Cd2SbAsBr2 (space group Pm) | rVV10 (remark: doubtful: the cell and its end members may not have kept one structure) | energy of mixing ΔE_mix (reference states: CdSbBr and CdAsBr, both in space group P21/m): -1.713 meV/atom